Computed values

| Compound | System | Method | Remark | Result |
|---|---|---|---|---|
| wurtzite polymorph of Al0.67Sc0.33N with P substituting for 8.33 of every 100 anions | stress-free, one quasi-random Al32Sc16P4N44 cell, single domain | PBEsol | the same calculation in r2SCAN+rVV10 missed its lab check | piezoelectric constant d33 14.8 pm/V; piezoelectric constant d31 -5.5 pm/V; piezoelectric constant d15 -2.9 pm/V; piezoelectric constant d33,f of a clamped film (along c) 9.10 pm/V |
| Hf0.5Zr0.5O2:Ce (Pca2₁, Ce on 12.5% of cation sites) | stress-free, one quasi-random Hf14Zr14Ce4O64 cell, single domain, axis 1 the long one and 3 along the polarization as counted from fluorite | PBEsol | not checked against measurements | piezoelectric constant d33 -2.8 pm/V; piezoelectric constant d31 -1.9 pm/V; piezoelectric constant d32 -2.1 pm/V; piezoelectric constant d15 -2.0 pm/V; piezoelectric constant d24 9.1 pm/V; piezoelectric constant d33,f of a clamped film (along c) -4.20 pm/V |
| polar orthorhombic (Pca21) ZrO2 with Ge on 12.5% of the cation sites, with the dopants clustered on neighbouring sites | stress-free, Zr28Ge4O64 cell, single domain, axis 1 the long one and 3 along the polarization as counted from fluorite | PBEsol | not checked against measurements; uncertain, as one strain is very soft | piezoelectric constant d33 -3.4 pm/V; piezoelectric constant d31 -3.8 pm/V; piezoelectric constant d32 -2.3 pm/V; piezoelectric constant d15 -8.2 pm/V; piezoelectric constant d24 9.1 pm/V |
| Lu-doped wurtzite GaN with Lu on 41.7% of cation sites | stress-free, one quasi-random Ga28Lu20N48 cell, single domain | LDA | the same calculation in r2SCAN+rVV10 missed its lab check | piezoelectric constant d33 20.2 pm/V; piezoelectric constant d31 -8.2 pm/V; piezoelectric constant d15 -4.3 pm/V; piezoelectric constant d33,f of a clamped film (along c) 9.57 pm/V |
| polar orthorhombic (Pca21) HfO2 with Sc on 12.5% of the cation sites and Nb on 12.5% of the cation sites | stress-free, one quasi-random Hf24Sc4Nb4O64 cell, single domain, axis 1 the long one and 3 along the polarization as counted from fluorite | HSE06 | not checked against measurements | piezoelectric constant d33 -1.6 pm/V; piezoelectric constant d31 -7.2 pm/V; piezoelectric constant d32 -1.8 pm/V; piezoelectric constant d15 -5.8 pm/V; piezoelectric constant d24 6.2 pm/V; piezoelectric constant d33,f of a clamped film (along c) -3.63 pm/V |
| ZrO2:C (Pca2₁, C on 3.12% of cation sites) | stress-free, one quasi-random Zr31CO64 cell, single domain, axis 1 the long one and 3 along the polarization as counted from fluorite | HSE06 | not checked against measurements | piezoelectric constant d33 -0.8 pm/V; piezoelectric constant d31 -4.3 pm/V; piezoelectric constant d32 -2.5 pm/V; piezoelectric constant d15 -4.1 pm/V; piezoelectric constant d24 6.4 pm/V; piezoelectric constant d33,f of a clamped film (along c) -2.77 pm/V |
| polar orthorhombic (Pca21) ZrO2 with Sn on 6.25% of the cation sites and uncompensated vacancies on 1.56% of the O sites | stress-free, one quasi-random Zr30Sn2O63 cell, single domain, axis 1 the long one and 3 along the polarization as counted from fluorite | HSE06 | not checked against measurements | piezoelectric constant d33 -1.4 pm/V; piezoelectric constant d31 -6.4 pm/V; piezoelectric constant d32 -2.9 pm/V; piezoelectric constant d15 -6.1 pm/V; piezoelectric constant d24 7.1 pm/V; piezoelectric constant d33,f of a clamped film (along c) -3.70 pm/V |
| wurtzite AlN co-doped with Be (8.33% of cation sites) and Zr (8.33% of cation sites) | stress-free, one quasi-random Al40Be4Zr4N48 cell, single domain | r2SCAN | the same calculation in r2SCAN+rVV10 missed its lab check | piezoelectric constant d33 8.2 pm/V; piezoelectric constant d31 -3.2 pm/V; piezoelectric constant d15 -2.5 pm/V; piezoelectric constant d33,f of a clamped film (along c) 5.78 pm/V |
| vacancy-compensated HfO2:Y (space group Pca21, 12.5 at.% Y on a cation basis, 3.12% of O sites empty, dopants filling neighboring cation planes ⊥ c in turn) | stress-free, Hf28Y4O62 cell, single domain, axis 1 the long one and 3 along the polarization as counted from fluorite | LDA | not checked against measurements; a more distorted form of the stress-free polar phase is lower | piezoelectric constant d33 -2.4 pm/V; piezoelectric constant d31 -0.6 pm/V; piezoelectric constant d32 -1.4 pm/V; piezoelectric constant d15 0.3 pm/V; piezoelectric constant d24 7.7 pm/V; piezoelectric constant d33,f of a clamped film (along c) -3.08 pm/V |
| polar orthorhombic (Pca21) HfO2 with Sc on 6.25% of the cation sites, compensating vacancies on 1.56% of the O sites and uncompensated vacancies on 3.12% of the O sites | stress-free, one quasi-random Hf30Sc2O61 cell, single domain, axis 1 the long one and 3 along the polarization as counted from fluorite | r2SCAN | not checked against measurements | piezoelectric constant d33 -2.2 pm/V; piezoelectric constant d31 -3.1 pm/V; piezoelectric constant d32 -1.5 pm/V; piezoelectric constant d15 -3.2 pm/V; piezoelectric constant d24 6.5 pm/V; piezoelectric constant d33,f of a clamped film (along c) -3.58 pm/V |
| wurtzite GaN with B on 6.25% of the cation sites | stress-free, one quasi-random Ga45B3N48 cell, single domain | HSE06 | the same calculation in r2SCAN+rVV10 missed its lab check | piezoelectric constant d33 2.2 pm/V; piezoelectric constant d31 -1.2 pm/V; piezoelectric constant d15 -2.4 pm/V; piezoelectric constant d33,f of a clamped film (along c) 1.66 pm/V |
| hexagonal wurtzite Al0.75Sc0.25N with a cation-site Zn fraction of 8.33% and an anion-site O fraction of 8.33% | stress-free, one quasi-random Al32Sc12Zn4N44O4 cell, single domain | HSE06 | the same calculation in r2SCAN+rVV10 missed its lab check | piezoelectric constant d33 17.0 pm/V; piezoelectric constant d31 -6.2 pm/V; piezoelectric constant d15 -2.7 pm/V; piezoelectric constant d33,f of a clamped film (along c) 10.21 pm/V |
| wurtzite GaN co-doped with Li (12.5% of cation sites) and Hf (25% of cation sites) | stress-free, one quasi-random Ga30Hf12Li6N48 cell, single domain | HSE06 | the same calculation in r2SCAN+rVV10 missed its lab check | piezoelectric constant d33 30.6 pm/V; piezoelectric constant d31 -9.8 pm/V; piezoelectric constant d15 -2.1 pm/V; piezoelectric constant d33,f of a clamped film (along c) 17.31 pm/V |
| polar orthorhombic (Pca21) ZrO2 with Sc on 3.12% of the cation sites and Ta on 3.12% of the cation sites | stress-free, one quasi-random Zr30ScTaO64 cell, single domain, axis 1 the long one and 3 along the polarization as counted from fluorite | HSE06 | not checked against measurements | piezoelectric constant d33 -1.6 pm/V; piezoelectric constant d31 -4.8 pm/V; piezoelectric constant d32 -2.4 pm/V; piezoelectric constant d15 -4.3 pm/V; piezoelectric constant d24 7.2 pm/V; piezoelectric constant d33,f of a clamped film (along c) -3.60 pm/V |
| scandium-doped Hf0.25Zr0.75O2 in the polar Pca2_1 phase, Sc on 6.25% of cation sites with compensating V_O on 1.56% of O sites | stress-free, one quasi-random Zr23Hf7Sc2O63 cell, single domain, axis 1 the long one and 3 along the polarization as counted from fluorite | r²SCAN+rVV10 | not checked against measurements | piezoelectric constant d33 -2.1 pm/V; piezoelectric constant d31 -1.9 pm/V; piezoelectric constant d32 -2.8 pm/V; piezoelectric constant d15 -2.4 pm/V; piezoelectric constant d24 8.2 pm/V; piezoelectric constant d33,f of a clamped film (along c) -3.58 pm/V |
| wurtzite AlN co-doped with Be (8.33% of cation sites) and Ge (8.33% of cation sites) | stress-free, one quasi-random Al40Be4Ge4N48 cell, single domain | LDA | the same calculation in r2SCAN+rVV10 missed its lab check | piezoelectric constant d33 5.7 pm/V; piezoelectric constant d31 -2.3 pm/V; piezoelectric constant d15 -2.9 pm/V; piezoelectric constant d33,f of a clamped film (along c) 4.29 pm/V |
| polar orthorhombic (Pca21) HfO2 with N on 1.56% of the anion sites and F on 1.56% of the anion sites | stress-free, Hf32O62NF cell, single domain, axis 1 the long one and 3 along the polarization as counted from fluorite | LDA | not checked against measurements | piezoelectric constant d33 -2.2 pm/V; piezoelectric constant d31 -1.5 pm/V; piezoelectric constant d32 -1.8 pm/V; piezoelectric constant d15 -1.6 pm/V; piezoelectric constant d24 7.2 pm/V; piezoelectric constant d33,f of a clamped film (along c) -3.27 pm/V |
| wurtzite Al0.75Sc0.25N with Y on 16.7% of the cation sites | stress-free, one quasi-random Al28Sc12Y8N48 cell, single domain | r2SCAN | the same calculation in r2SCAN+rVV10 missed its lab check | piezoelectric constant d33 24.9 pm/V; piezoelectric constant d31 -9.6 pm/V; piezoelectric constant d15 -3.3 pm/V; piezoelectric constant d33,f of a clamped film (along c) 12.54 pm/V |
| aluminum-doped Hf0.75Zr0.25O2 in the polar Pca2_1 phase, Al on 12.5% of cation sites with compensating V_O on 3.12% of O sites | stress-free, one quasi-random Hf21Zr7Al4O62 cell, single domain, axis 1 the long one and 3 along the polarization as counted from fluorite | HSE06 | not checked against measurements; uncertain, as one strain is very soft | piezoelectric constant d33 -8.4 pm/V; piezoelectric constant d31 -13.2 pm/V; piezoelectric constant d32 3.1 pm/V; piezoelectric constant d15 -4.5 pm/V; piezoelectric constant d24 2.9 pm/V |
| neodymium-doped HfO2 in the polar Pca2_1 phase, Nd on 18.8% of cation sites with compensating V_O on 4.69% of O sites | stress-free, one quasi-random Hf26Nd6O61 cell, single domain, axis 1 the long one and 3 along the polarization as counted from fluorite | r2SCAN | not checked against measurements; the polar phase is strongly distorted | piezoelectric constant d33 -1.1 pm/V; piezoelectric constant d31 -2.5 pm/V; piezoelectric constant d32 -0.6 pm/V; piezoelectric constant d15 1.4 pm/V; piezoelectric constant d24 5.1 pm/V; piezoelectric constant d33,f of a clamped film (along c) -2.10 pm/V |
| wurtzite AlN with Sc on 33.3% of the cation sites | stress-free, one quasi-random Al32Sc16N48 cell, single domain | LDA | - | piezoelectric constant d33 33.0 pm/V; piezoelectric constant d31 -11.7 pm/V; piezoelectric constant d15 -2.5 pm/V; piezoelectric constant d33,f of a clamped film (along c) 15.29 pm/V |
| polar orthorhombic (Pca21) ZrO2 with Al on 9.38% of the cation sites and V on 9.38% of the cation sites | stress-free, one quasi-random Zr26Al3V3O64 cell, single domain, axis 1 the long one and 3 along the polarization as counted from fluorite | r2SCAN | not checked against measurements; the polar phase is strongly distorted; uncertain, as one strain is very soft; functionals disagree widely | piezoelectric constant d33 -10.0 pm/V |
| polar orthorhombic (Pca21) HfO2 with Si on 6.25% of the cation sites, with the dopants filling adjacent cation planes in turn, normal to the polar phase's c axis | stress-free, Hf30Si2O64 cell, single domain, axis 1 the long one and 3 along the polarization as counted from fluorite | HSE06 | not checked against measurements; uncertain, as one strain is very soft | piezoelectric constant d33 -2.1 pm/V; piezoelectric constant d31 -8.8 pm/V; piezoelectric constant d32 -0.3 pm/V; piezoelectric constant d15 -12.1 pm/V; piezoelectric constant d24 4.7 pm/V |
| Gd-doped wurtzite Al0.75Sc0.25N with Gd on 12.5% of cation sites | stress-free, one quasi-random Al30Sc12Gd6N48 cell, single domain | r²SCAN+rVV10 | this method missed its lab check | piezoelectric constant d33 21.7 pm/V; piezoelectric constant d31 -8.4 pm/V; piezoelectric constant d15 -3.4 pm/V; piezoelectric constant d33,f of a clamped film (along c) 11.69 pm/V |
| Sc-doped wurtzite GaN with Sc on 25% of cation sites | stress-free, one quasi-random Ga36Sc12N48 cell, single domain | HSE06 | the same calculation in r2SCAN+rVV10 missed its lab check | piezoelectric constant d33 8.2 pm/V; piezoelectric constant d31 -3.3 pm/V; piezoelectric constant d15 -3.0 pm/V; piezoelectric constant d33,f of a clamped film (along c) 5.33 pm/V |
| ytterbium-doped ZrO2 in the polar Pca2_1 phase, Yb on 6.25% of cation sites with compensating V_O on 1.56% of O sites | stress-free, one quasi-random Zr30Yb2O63 cell, single domain, axis 1 the long one and 3 along the polarization as counted from fluorite | r²SCAN+rVV10 | not checked against measurements | piezoelectric constant d33 -2.4 pm/V; piezoelectric constant d31 -1.3 pm/V; piezoelectric constant d32 -3.4 pm/V; piezoelectric constant d15 -2.1 pm/V; piezoelectric constant d24 8.7 pm/V; piezoelectric constant d33,f of a clamped film (along c) -3.90 pm/V |
| wurtzite Al0.67Sc0.33N with Mg on 4.17% of the cation sites and Si on 4.17% of the cation sites | stress-free, one quasi-random Al28Sc16Si2Mg2N48 cell, single domain | r²SCAN+rVV10 | this method missed its lab check | piezoelectric constant d33 22.8 pm/V; piezoelectric constant d31 -8.3 pm/V; piezoelectric constant d15 -2.6 pm/V; piezoelectric constant d33,f of a clamped film (along c) 12.09 pm/V |
| HfO2:Sn (Pca2₁, Sn on 3.12% of cation sites) | stress-free, one quasi-random Hf31SnO64 cell, single domain, axis 1 the long one and 3 along the polarization as counted from fluorite | PBEsol | not checked against measurements | piezoelectric constant d33 -2.2 pm/V; piezoelectric constant d31 -3.2 pm/V; piezoelectric constant d32 -1.7 pm/V; piezoelectric constant d15 -3.0 pm/V; piezoelectric constant d24 7.0 pm/V; piezoelectric constant d33,f of a clamped film (along c) -3.69 pm/V |
| polar orthorhombic (Pca21) ZrO2 with Sc on 6.25% of the cation sites and V on 6.25% of the cation sites | stress-free, one quasi-random Zr28Sc2V2O64 cell, single domain, axis 1 the long one and 3 along the polarization as counted from fluorite | LDA | not checked against measurements | piezoelectric constant d33 -3.6 pm/V; piezoelectric constant d31 -5.4 pm/V; piezoelectric constant d32 -4.6 pm/V; piezoelectric constant d15 8.1 pm/V; piezoelectric constant d24 10.6 pm/V; piezoelectric constant d33,f of a clamped film (along c) -6.62 pm/V |
| wurtzite GaN co-doped with Sr (4.17% of cation sites) and Si (4.17% of cation sites) | stress-free, one quasi-random Ga44Sr2Si2N48 cell, single domain | r²SCAN+rVV10 | this method missed its lab check | piezoelectric constant d33 2.9 pm/V; piezoelectric constant d31 -1.5 pm/V; piezoelectric constant d15 -3.8 pm/V; piezoelectric constant d33,f of a clamped film (along c) 2.06 pm/V |
| wurtzite AlN with Sc on 25% of the cation sites, with the dopants confined to every second basal plane | stress-free, Al36Sc12N48 cell, single domain | LDA | - | piezoelectric constant d33 13.8 pm/V; piezoelectric constant d31 -5.3 pm/V; piezoelectric constant d15 -3.6 pm/V; piezoelectric constant d33,f of a clamped film (along c) 8.17 pm/V |
| polar orthorhombic HfO2 containing Zr on 25% of the cation sites in a planar arrangement, adjacent cation planes normal to the b axis being filled in turn | stress-free, Hf24Zr8O64 cell, single domain, axis 1 the long one and 3 along the polarization as counted from fluorite | r²SCAN+rVV10 | not checked against measurements | piezoelectric constant d33 -2.3 pm/V; piezoelectric constant d31 -2.4 pm/V; piezoelectric constant d32 -2.1 pm/V; piezoelectric constant d15 -2.4 pm/V; piezoelectric constant d24 6.9 pm/V; piezoelectric constant d33,f of a clamped film (along c) -3.69 pm/V |